Simulation summary

Crystal; System; Method; Remark; Result
the gas-phase ligand exchange PtF6 + SiH3N(CH3)2 → Pt(N(CH3)2)F5 + SiH3F; -; r2SCAN-D4//ωB97X-D3(BJ); "not checked against measurements; spin-contaminated; a species has a lower, rearranged form; strong spin-orbit coupling is left out"; reaction enthalpy ΔH_r (298 K) -354.1 kJ mol⁻¹
formation of RuH(C₆H₆)(CH₃) from Ru(C₆H₆) and CH₄ by gas-phase oxidative addition; -; ωB97M-V//ωB97X-D3(BJ) (ωB97X-V for some structures); this method missed its lab check on transition metals' reaction enthalpies; "reaction enthalpy ΔH_r (298 K) -67.8 kJ mol⁻¹; Gibbs free energy change for the reaction at 100 °C and 1 bar -18.5 kJ mol⁻¹; Gibbs free energy change for the reaction at 200 °C and 1 bar -5.0 kJ mol⁻¹; Gibbs free energy change for the reaction at 300 °C and 1 bar 8.2 kJ mol⁻¹; Gibbs free energy change for the reaction at 400 °C and 1 bar 21.3 kJ mol⁻¹"
gas-phase protolysis Hf(N(CH3)2)3Cp + CH3OH → Hf(N(CH3)2)3(CH3O) + CpH; -; PW6B95-D3(BJ)//ωB97X-D3(BJ); the same calculation in ωB97M-V missed its lab check on transition metals' reaction enthalpies; reaction enthalpy ΔH_r (298 K) 19.2 kJ mol⁻¹
gas-phase abstraction TiCpCl3 + SiCl3 → TiCpCl2 + SiCl4; -; r2SCAN-D4//ωB97X-D3(BJ); the same calculation in ωB97M-V missed its lab check on transition metals' reaction enthalpies; reaction enthalpy ΔH_r (298 K) -71.5 kJ mol⁻¹
gas-phase protolysis Ir(acac)(CO)2 + (CH3)2NNH2 → Ir(CH3N(CH3)NH)(CO)2 + Hacac; Hacac: acetylacetone (enol), acac: acetylacetonate; PBE0-D3(BJ)//ωB97X-D3(BJ); the same calculation in ωB97M-V missed its lab check on transition metals' reaction enthalpies; reaction enthalpy ΔH_r (298 K) 58.9 kJ mol⁻¹
gas-phase MoOCl₃ + CH₃CH(CH₃)OH ⟶ MoO(CH₃CH(CH₃)O)Cl₂ + HCl; -; ωB97M-V//ωB97X-D3(BJ); this method missed its lab check on transition metals' reaction enthalpies; "reaction enthalpy ΔH_r (298 K) -13.4 kJ mol⁻¹; Gibbs free energy change for the reaction at 100 °C and 1 bar 2.7 kJ mol⁻¹; Gibbs free energy change for the reaction at 200 °C and 1 bar 7.4 kJ mol⁻¹; Gibbs free energy change for the reaction at 300 °C and 1 bar 11.9 kJ mol⁻¹; Gibbs free energy change for the reaction at 400 °C and 1 bar 16.4 kJ mol⁻¹"
gas-phase reaction ZrCl₃F + HF → ZrCl₂F₂ + HCl; -; PBE0-D3(BJ)//ωB97X-D3(BJ); the same calculation in ωB97M-V missed its lab check on transition metals' reaction enthalpies; reaction enthalpy ΔH_r (298 K) -18.3 kJ mol⁻¹
gas-phase abstraction reaction of TiCl₄ with GeH₃ to give TiCl₃ and GeH₃Cl; -; PBE0-D3(BJ)//ωB97X-D3(BJ); the same calculation in ωB97M-V missed its lab check on transition metals' reaction enthalpies; reaction enthalpy ΔH_r (298 K) -40.2 kJ mol⁻¹
the gas-phase ligand exchange Hf(CH3O)4 + AlCl3 → Hf(CH3O)3Cl + Al(CH3O)Cl2; -; PW6B95-D3(BJ)//ωB97X-D3(BJ); not checked against measurements; reaction enthalpy ΔH_r (298 K) -21.8 kJ mol⁻¹
gas-phase reaction Zr(OH)F₃ + H₂O → Zr(OH)₂F₂ + HF; -; r2SCAN-D4//ωB97X-D3(BJ); the same calculation in ωB97M-V missed its lab check on transition metals' reaction enthalpies; reaction enthalpy ΔH_r (298 K) 50.9 kJ mol⁻¹
gas-phase protolysis Mo((CH3)3CN)2(N(CH3)2)2 + CH3OH → Mo((CH3)3CN)2(N(CH3)2)(CH3O) + HN(CH3)2; -; PBE0-D3(BJ)//ωB97X-D3(BJ); the same calculation in ωB97M-V missed its lab check on transition metals' reaction enthalpies; reaction enthalpy ΔH_r (298 K) -22.7 kJ mol⁻¹
bimolecular gas-phase exchange SiBr₄ + SiH₂I₂ → SiBr₃I + SiH₂BrI; -; PBE0-D3(BJ)//ωB97X-D3(BJ); not checked against measurements; reaction enthalpy ΔH_r (298 K) 1.3 kJ mol⁻¹
gas-phase reaction Hf(CH3O)(MeCp)2(CH3) + Si(O)(OSiH3)2 → Hf(OSi(CH3)(OSiH3)2)(CH3O)(MeCp)2; "second reactant: a molecular model of a silanone, which is an Si=O; surface modeled: silica"; ωB97M-V//ωB97X-D3(BJ); not checked against measurements; "reaction enthalpy ΔH_r (298 K) -394.1 kJ mol⁻¹; Gibbs free energy change for the reaction at 100 °C and 1 bar -314.3 kJ mol⁻¹; Gibbs free energy change for the reaction at 200 °C and 1 bar -292.8 kJ mol⁻¹; Gibbs free energy change for the reaction at 300 °C and 1 bar -271.4 kJ mol⁻¹; Gibbs free energy change for the reaction at 400 °C and 1 bar -250.1 kJ mol⁻¹"
gas-phase reaction Ru(OH)Cl₃ + H₂O → Ru(OH)₂Cl₂ + HCl; -; PBE0-D3(BJ)//ωB97X-D3(BJ); the same calculation in ωB97M-V missed its lab check on transition metals' reaction enthalpies; reaction enthalpy ΔH_r (298 K) 18.1 kJ mol⁻¹
gas-phase ligand exchange Rh(acac)(cod) + SiH3N(CH3)2 → Rh(N(CH3)2)(cod) + SiH3OC(CH3)(CHC(CH3)(O)); acac: acetylacetonate, cod: 1,5-cyclooctadiene; PW6B95-D3(BJ)//ωB97X-D3(BJ); not checked against measurements; reaction enthalpy ΔH_r (298 K) 156.4 kJ mol⁻¹
formation of PtH(CH₂CHCH₂)₂Cl from Pt(CH₂CHCH₂)₂ and HCl by gas-phase oxidative addition; -; r2SCAN-D4//ωB97X-D3(BJ); "the same calculation in ωB97M-V missed its lab check on transition metals' reaction enthalpies; a species has a lower, rearranged form"; reaction enthalpy ΔH_r (298 K) -1.9 kJ mol⁻¹
gas-phase ligand exchange NbH3Cp2 + AlCl3 → NbH2Cp2Cl + AlHCl2; -; PW6B95-D3(BJ)//ωB97X-D3(BJ); not checked against measurements; reaction enthalpy ΔH_r (298 K) 61.7 kJ mol⁻¹
the gas-phase ligand exchange SnH3Cl + AlH3 → SnH4 + AlH2Cl; -; CCSD(T)//ωB97X-D3(BJ); not checked against measurements; reaction enthalpy ΔH_r (298 K) -80.0 kJ mol⁻¹
bimolecular gas-phase exchange WH₂(O)F₂ + SiH₄ → WH₃(O)F + SiH₃F; -; CCSD(T)//ωB97X-D3(BJ); not checked against measurements; reaction enthalpy ΔH_r (298 K) -40.0 kJ mol⁻¹
the gas-phase ligand exchange Sn(N(CH3)2)4 + Si2H6 → SnH(N(CH3)2)3 + CH3N(CH3)SiH2SiH3; -; ωB97M-V//ωB97X-D3(BJ); not checked against measurements; "reaction enthalpy ΔH_r (298 K) -38.0 kJ mol⁻¹; Gibbs free energy change for the reaction at 100 °C and 1 bar -53.7 kJ mol⁻¹; Gibbs free energy change for the reaction at 200 °C and 1 bar -58.0 kJ mol⁻¹; Gibbs free energy change for the reaction at 300 °C and 1 bar -62.3 kJ mol⁻¹; Gibbs free energy change for the reaction at 400 °C and 1 bar -66.6 kJ mol⁻¹"
bimolecular gas-phase exchange WO₂Cl₂ + Ga(CH₃)₃ → WO₂(CH₃)Cl + Ga(CH₃)₂Cl; -; PW6B95-D3(BJ)//ωB97X-D3(BJ); not checked against measurements; reaction enthalpy ΔH_r (298 K) -32.8 kJ mol⁻¹
the gas-phase abstraction Mo((CH3)3CN)2(N(CH3)2)2 + OH → Mo(CH3C(CH2)(CH3)N)((CH3)3CN)(N(CH3)2)2 + H2O; -; PW6B95-D3(BJ)//ωB97X-D3(BJ); "the same calculation in ωB97M-V missed its lab check on transition metals' reaction enthalpies; a species has a lower, rearranged form"; reaction enthalpy ΔH_r (298 K) -60.7 kJ mol⁻¹
the gas-phase ligand exchange SiH2I2 + BCl3 → SiHClI2 + BHCl2; -; ωB97M-V//ωB97X-D3(BJ); not checked against measurements; "reaction enthalpy ΔH_r (298 K) -15.1 kJ mol⁻¹; Gibbs free energy change for the reaction at 100 °C and 1 bar -20.4 kJ mol⁻¹; Gibbs free energy change for the reaction at 200 °C and 1 bar -21.7 kJ mol⁻¹; Gibbs free energy change for the reaction at 300 °C and 1 bar -22.9 kJ mol⁻¹; Gibbs free energy change for the reaction at 400 °C and 1 bar -24.0 kJ mol⁻¹"
gas-phase abstraction MoH2(EtCp)2 + OH → MoH2(cyclo[C(CHCH3)CHCHCHCH])(EtCp) + H2O; -; PW6B95-D3(BJ)//ωB97X-D3(BJ); the same calculation in ωB97M-V missed its lab check on transition metals' reaction enthalpies; reaction enthalpy ΔH_r (298 K) -123.7 kJ mol⁻¹